| compound | method | formation energy per atom [eV/atom] |
|---|---|---|
| half-Heusler BiCoHf | r2SCAN+rVV10 | -0.34 |